Simulation summary

| Compound | Symmetry | Case | Method | Result |
|---|---|---|---|---|
| CsPbBr3 | I4/mcm | (100) surface, 8.3 Å film | DFT-PBE | mean distance to the nearest neighbour 3.050 Å; distance between the film's outermost nuclei 7.098 Å; shortest distance between two atoms 2.802 Å |
| SnGeTe<sub>2</sub> | R3m, rhombohedral | (11-20) surface plane, t<sub>film</sub> = 8.6 Å | DFT-PBEsol | mean distance to the nearest neighbour 2.850 Å; distance between the film's outermost nuclei 6.808 Å; shortest distance between two atoms 2.769 Å |
| 3R-tantalum disulfide | - | nanosheet, 2 monolayers | PBE+D3(BJ) | mean distance to the nearest neighbour 2.470 Å; height between the outermost atoms 9.121 Å; mean spacing of the layers 5.979 Å |
| wurtzite indium phosphide | - | (10-10) surface plane, t<sub>film</sub> = 7.3 Å | DFT-PBE | mean distance to the nearest neighbour 2.522 Å; distance between the film's outermost nuclei 5.441 Å; shortest distance between two atoms 2.482 Å |
| PtCo | P2/m, monoclinic | (001) surface plane, t<sub>film</sub> = 12.9 Å | DFT-PBEsol | mean distance to the nearest neighbour 2.538 Å; distance between the film's outermost nuclei 10.85 Å; shortest distance between two atoms 2.508 Å |
| orthorhombic tin selenide | Pnma, orthorhombic | nanosheet, 4 monolayers | rev-vdW-DF2 | mean distance to the nearest neighbour 2.765 Å; height between the outermost atoms 20.39 Å; mean spacing of the layers 5.815 Å |
| TaNO | C2/m | (110) surface, 7.4 Å film | DFT-PBEsol | mean distance to the nearest neighbour 1.897 Å; distance between the film's outermost nuclei 6.489 Å; shortest distance between two atoms 1.846 Å |
| bcc gold | - | (111) surface plane, t<sub>film</sub> = 13.1 Å | DFT-PBEsol | mean distance to the nearest neighbour 2.736 Å; distance between the film's outermost nuclei 11.71 Å; shortest distance between two atoms 2.680 Å |
| Zn5SeTe4 | I-4 | (100) surface, 9.5 Å film | DFT-PBEsol | mean distance to the nearest neighbour 2.490 Å; distance between the film's outermost nuclei 9.100 Å; shortest distance between two atoms 2.314 Å |
| SC16 GaAs | Pa-3 | (110) surface, 7.3 Å film | DFT (LDA) | mean distance to the nearest neighbour 2.439 Å; distance between the film's outermost nuclei 7.011 Å; shortest distance between two atoms 2.381 Å |
| MoZrCN | P3m1, trigonal | (11-20) surface plane, t<sub>film</sub> = 7.5 Å | DFT (LDA) | mean distance to the nearest neighbour 2.088 Å; distance between the film's outermost nuclei 6.179 Å; shortest distance between two atoms 1.977 Å |
| θ-alumina | - | (100) surface plane, t<sub>film</sub> = 11.5 Å | DFT-PBEsol | mean distance to the nearest neighbour 1.792 Å; distance between the film's outermost nuclei 9.631 Å; shortest distance between two atoms 1.756 Å |